Computed values

1. Si0.5Ge0.5(100)-(2×1), with one Cl on each dimer atom, etch step (*Ge)GeCl3 + Cl(g) → *Ge• + GeCl4(g) (Cl• breaking the last Ge-Ge back bond; once the site has reacted with 2 Cl2), at a site where one Ge atom starts bonded to Cl at 2.17, Cl at 2.17, Cl at 2.18, Ge at 2.57 Å, 1.22 nm² cell: HSE06-D3(BJ)//r2SCAN+rVV10 with a CCSD(T) cluster correction (remark: this method missed its lab check on barriers; a lower path may exist; includes the strain of a crowded layer; one random arrangement of the alloy; semilocal DFT tends to lower or remove radicals' barriers) energy barrier from the adsorbed state 0.61 eV, max_(i<j) (Ej − Ei) along the reaction path, including desorption 0.61 eV
2. CH3C(CH3)OH* → CH3C(CH3)O* + H* on Ru(0001): rev-vdW-DF2 (remark: not checked against measurements) reaction energy for separately adsorbed reactants and products -0.54 eV
3. monoclinic InGaZnO4 [P2/m], S incorporated on the O sublattice, Ga and Zn ordered in rows, charge 0, on the O site with 1 Ga at 1.94 Å and 3 In at 2.21 to 2.23 Å, atom: O with 2 Ga at 1.92 to 1.93 Å and 2 Zn at 2.03 Å, 4.2 Å from the defect: r2SCAN ΔSCF (remark: such values missed their lab check) O 1s core-level shift relative to the same site in the perfect crystal 0.27 eV, O 1s XPS chemical shift vs. the mean of all oxygen sites in the defect-free crystal 0.34 eV, initial-state O 1s binding-energy shift with respect to the corresponding site in the pristine crystal 0.23 eV, core-hole screening component of the oxygen 1s XPS chemical shift vs. the same crystallographic site in the defect-free crystal 0.04 eV
4. rutile TiO2 [P4_2/mnm], Ru incorporated on the Ti sublattice: r²SCAN ruthenium Bader net charge at a total defect charge of +4 2.52 e, ruthenium Bader net charge at a total defect charge of +3 2.42 e, ruthenium Bader net charge at a total defect charge of +2 2.33 e, ruthenium Bader net charge at a total defect charge of +1 2.21 e, ruthenium Bader net charge at a total defect charge of 0 1.94 e, ruthenium Bader net charge at a total defect charge of -1 1.68 e
5. clean TiN (100) facet, reaction Hf(NEtMe)4 → C12H31HfN4* + H* (by C-H scission, with the H going to the surface's N; Hf(NEtMe)4 = tetrakis(ethylmethylamido)hafnium), 1.16 nm² of surface per supercell: r2SCAN+rVV10 (remark: not checked against measurements) ΔE_rxn (separated reactants → adsorbed products) -1.78 eV
6. Mo(110) (bare) vs. AlN(0001) (top Al atoms: 75% NH2, 25% NH3), initial uptake of MoCl5 after the inhibitor pyridine (100 Pa; a layer with a one-molecule gap in each cell wherever it stays), precursor partial pressure 10 Pa: transition-state theory on rev-vdW-DF2//r2SCAN+rVV10 (no better than guessing on published processes) (remark: this method missed its lab check on sticking probabilities; first steps on ideal surfaces, not a film's selectivity; the limits are for a further step that takes 1 s or no time; this approach missed its lab check on selectivity; uptake on AlN may be too low; uptake on Mo(110) may be too high) lower bound on the orders of magnitude by which uptake is faster on Mo(110) than on AlN at 550 °C 1.7, upper limit of log10 of the uptake rate on Mo(110) over that on AlN at 550 °C 4.7
7. rhombohedral MoS2, Ru incorporated on the Mo sublattice: HSE highest stable defect charge state 1 e
8. elementary step Ni(CO)2* → Ni(CO)* + CO* on NiAl(110) with mixed Al/Ni termination: optB88-vdW//rev-vdW-DF2 (remark: the same calculation in rev-vdW-DF2 missed its lab check) forward activation barrier from the adsorbed reactant 0.51 eV
9. monoclinic Hf0.5Zr0.5O2 of space group P21/c doped with La (3.12% of cation sites) and Ga (3.12% of cation sites), compensated by vacancies on 1.56% of O sites, stress-free, Hf15Zr15LaGaO63 SQS supercell, one configuration: HSE (remark: not checked against measurements) computed bandgap energy (counting any defect levels) 5.12 eV
10. dissociation of CH2CH* into CH2C* and H* on Si-terminated hexagonal MoSi2(10-11): harmonic transition-state theory on rev-vdW-DF2 (remark: this method missed its lab check on barriers) log10(k1/s⁻¹), forward step, T = 200 °C 2.7, log10(k1/s⁻¹), forward step, T = 300 °C 4.6, log10(k1/s⁻¹), forward step, T = 400 °C 5.9, log10 of the backward rate constant in site⁻¹ s⁻¹ at 300 °C and unit coverages 3.6
11. an isolated pair of neutral Na and Ag atoms, lowest electronic state found, head-on collision, by centre-of-mass energy: scalar-relativistic r2SCAN (remark: not checked against measurements) distance of closest approach r0 at E = 1000 eV 0.502 Å, distance of closest approach r0 at E = 3000 eV 0.3322 Å
12. As on the Si site at the (011) twin boundary in C54 TiSi2, A = 1.13 nm² per solute, unit cell set with c > b > a: RPBE (remark: not checked against measurements) E_seg,min (from a substitutional site in bulk TiSi2, negative if bound) -0.02 eV
13. transfer of one N(CH3)2 ligand from adsorbed Mo(N(CH3)2)2 to the Mo(110) surface (leaving adsorbed Mo(N(CH3)2)): harmonic transition-state theory on rev-vdW-DF2 (remark: this method missed its lab check on barriers) log10(k1/s⁻¹), forward step, T = 200 °C 3.0, log10(k1/s⁻¹), forward step, T = 300 °C 4.8, log10(k1/s⁻¹), forward step, T = 400 °C 6.0, log10 of the backward rate constant in site⁻¹ s⁻¹ at 300 °C and unit coverages 9.3
14. otherwise H-covered Si(110), reaction Ge2H6(g) → Ge2H5* + H* (dissociative adsorption) at two top atoms that surface each other across a trough (bare Si and bare Si), 1.25 nm² cell: r2SCAN+rVV10 bond distance of the new Ge-Si bond in the product state 2.39 Å, bond distance of the new H-Si bond in the product state 1.49 Å
15. α-cristobalite SiO2(101) surface with 4.9 single silanol groups per nm², surface O atom (bonded to H and Si, and to Hf of the adsorbate; 0.2 Å below the adsorbate-free surface's top heavy atom) beside the adsorbed product of the step O-Hf(MeCp)2(OMe)* + O3 → O-Hf(MeCp)(OMe)(MeCpO3)* (earlier: Hf(MeCp)2Me(OMe) binds at O-H and loses Me as CH4), surface coverage 0.61 nm⁻²: r2SCAN+rVV10 (remark: the product may have lower forms) r(O-H) 0.97 Å, r(O-Si) 1.66 Å, d(O–Hf_ads) 2.68 Å
16. bare wurtzite ZnO(10-10), etch step CH3Cl(g) → CH3 (on 1 O) + Cl (on 2 Zn) (CH3Cl breaking its C-Cl bond), 1.34 nm² cell: HSE06-D3(BJ)//r2SCAN+rVV10 computed band gap of the thin slab before the reaction step, including surface states 2.51 eV, HOMO level of the slab before the etch step (E_vac = 0) -6.72 eV, E_LUMO (slab, before reaction, vs. vacuum) -4.21 eV, computed HOMO–LUMO gap of the thin slab at the transition state, including surface states 2.53 eV, computed bandgap of the thin slab with surface states in the adsorbed-product configuration 2.49 eV